Simulation summary

| Compound | Space group | Case | Method | Average nearest-neighbor distance ⟨dNN⟩ [angstrom] | Extent of the slab's atomic coordinates along the surface normal [angstrom] | Closest atom–atom distance [angstrom] |
|---|---|---|---|---|---|---|
| TaNb2C3 | Immm | (001) surface, 4.8 Å film | DFT (PBE) | 2.179 | 3.155 | 2.123 |
| Au3AgIn | P3m1 | (11-20) slab, t_film = 9.2 Å | DFT (PBE) | 2.787 | 6.963 | 2.743 |